Calculated properties

Formula	Symmetry	Functional	Formation energy [eV/atom]
ZnPd3Cu4	#229	PBEsol	-0.15